DFT results

Calculations on brittle cleavage along a (110) sheet of Sn solutes occupying Fe lattice sites in elemental iron (Im-3m, #229) (Γ_Sn = 4.55 nm⁻² (1 per 4 primitive 2D cells), cell charge q = 0, cleaved between atomic planes spaced by 1.97 Å) with r2SCAN+rVV10 on rescaled PBEsol geometries (remark: not checked against measurements) yield a W_sep(with Sn) − W_sep(pure) per Sn atom for rigid cleavage of -1.26 eV, a maximum traction under rigid separation (estimated at the PBEsol peak-traction opening) of 31.6 GPa and a relative shift of the maximum traction from the pure-crystal value, estimated at the opening of maximum traction in PBEsol of -9.7 %.